PBEsol+DMFT predicts that a W substitutional on Nb (W_Nb) in L21 AlCo2Nb (1 in 8) has a largest paramagnetic-state d-shell local moment at long times of 0.603 μ_B and a largest unscreened (instantaneous) d-shell local moment of 1.711 μ_B.
r²SCAN+SOC gives WYN3 [C2/m] an atomic volume of 14.4 Å³ per atom.
r2SCAN gives the (100) surface of CaCuP2 [Cmcm] (10.2 Å film) an electronic density of states near the Fermi level (within about 0.2 eV) of 0.346 states/eV per atom.
HSE06 predicts that a (100)-oriented surface of ZrCa2O4 [Pbam] (8.5 Å film) has an average nearest-neighbor distance of 2.126 angstrom, a slab thickness d between the centres of the outermost atoms of 8.037 angstrom and a separation of the closest pair of atoms of 1.955 angstrom.
GW (G0W0 from PBE) gives a (100)-oriented surface of Zn2MgS3 [Cmc21] (5.8 Å film) a computed band gap of 5.26 eV.
PBEsol gives Ti2Ta4Nb [P-1] an electronic density of states near the Fermi level (within about 0.2 eV) of 1.492 states/eV per atom, a G_H of 47.24 GPa, an aggregate Young's modulus Y (VRH) of 129.9 GPa, a Poisson's ratio (Hill) of 0.374, a longitudinal wave velocity of the polycrystalline aggregate of 4.339 km s⁻¹ and a polycrystalline transverse sound velocity of 1.944 km s⁻¹.
PET-OMat-S (machine-learned potential) gives a (0001)-oriented surface of Rh3V [P63/mmc] (6.4 Å film) a surface energy per unit area of 2.17 J/m^2.
PBEsol gives a (100)-oriented surface of Nb2ZrC2 [Immm] (6.4 Å film) an electronic density of states near the Fermi level (within about 0.2 eV) of 0.541 states/eV per atom.
HSE06 predicts that a (11-20)-oriented surface of TiLu2MgO6 [R-3] (5.4 Å film) has a VBM depth below vacuum of 7.16 eV.
MVS predicts that a neutral W interstitial in SrW4O12 [Im-3m] (34-atom cell) (remark: doubtful: the cell's symmetry or starting geometry may have kept it from a lower structure) has an electronic density of states near the Fermi level (within about 0.4 eV) of 0.319 states/eV per atom.
HSE06 predicts that a Co substitutional on Cu (Co_Cu) in CuRh2 [P-3m1] (1 in 9) (remark: doubtful: the cells may be in different spin or electronic states, so their differences needn't come from the stated change) has an electronic density of states near the Fermi level (within about 0.4 eV) of 0.592 states/eV per atom, a spin polarization near the Fermi level of -54.62 % and a total spin moment per cell of 24.97 μ_B.
WC predicts that Cl substituting for O (site 4 of 4) in SrCaSn2O6 [Pmn21] (1 in 24) (remark: doubtful: it includes the strain energy of another functional's geometry) has a substitution energy of 3.08 eV.
PET-OMAD-S (machine-learned potential) gives a (100)-oriented surface of Al4YMg [Immm] (8.9 Å film) a surface energy per unit area of 1.07 J/m^2.
PET-OMat-S (machine-learned potential) gives a neutral Ba vacancy (V_Ba) (next to 4 Br and 2 Ge) in Ba4GeBr4 [C2/m] (27-atom cell, from the pure elements) a defect formation enthalpy ΔH_f of 2.52 eV.
HSE06 predicts that a (100)-oriented surface of Au2Pd5Te [I4/mmm] (10.2 Å film) has an electronic density of states near the Fermi level (within about 0.2 eV) of 0.435 states/eV per atom.
r²SCAN+D3(BJ) gives a neutral O vacancy (V_O) (site 2 of 4) in Ti3GeO8 [P-4m2] (48-atom cell, from the pure elements) a defect formation enthalpy ΔH_f of 5.58 eV.